First-principles data

MgS₂Zn (P3m1, #156), (112̄0) face, 9.7 Å thick
functional: mBEEF
ionisation energy: 6.74 eV

AlMg₂NaSe₄ (I4̄2m, #121), (100) face, 9.4 Å thick
functional: SOGGA
ionisation energy: 5.48 eV

ZrReS4, Bi substituting for Re in a sheet, 1 in 6
functional: HLE17
ionisation energy: 7.32 eV

2H-CuO₂Y, (112̄0) face, 5.3 Å thick
functional: LDA
ionisation energy: 4.06 eV

Ba₂Cl₂PTl (P6̄m2, #187), (112̄0) face, 8.9 Å thick
functional: PBE0@PBE
ionisation energy: 3.59 eV

AsP₃ (Pm, #6), 2D form, 3-layer stack
functional: LDA
remark: doubtful
ionisation energy: 4.83 eV

Pd3V2S8 (P-3m1), sheet, 2 layers
functional: r2SCAN+D3(BJ)
ionisation energy: 6.91 eV

Bi₂Sb₂Se₃Te₃, 2D form
functional: HSE06@PBE
ionisation energy: 5.47 eV

K2NiF4 (I4/mmm), (001) surface, 13.0 Å film
functional: r2SCAN+rVV10
remark: not the ground state
ionisation energy: 4.32 eV

SnGeS3 (P21/c), sheet, 2 layers
functional: r2SCAN
ionisation energy: 5.67 eV

Ba₂O₆SeSr (Fm3̄m, #225), (110) face, 5.9 Å thick
functional: HSE06
ionisation energy: 5.06 eV

Ca₂FeN₂ (C2/m, #12), (001) face, 5.6 Å thick
functional: r2SCAN
remark: not the ground state; doubtful
ionisation energy: 2.07 eV

Ba₂CaF₆ (Immm, #71), (010) face, 5.9 Å thick
functional: optB88-vdW
ionisation energy: 8.10 eV

AlN₆Sc₄Y (C2/m, #12), (100) face, 9.5 Å thick
functional: mTASK
ionisation energy: 2.49 eV

K₂Se₄TlV (I4̄2m, #121), (001) face, 7.6 Å thick
functional: HSE06
ionisation energy: 5.98 eV

KUF6 (R-3), (11-20) surface, 3.8 Å film
functional: HSE06
ionisation energy: 8.32 eV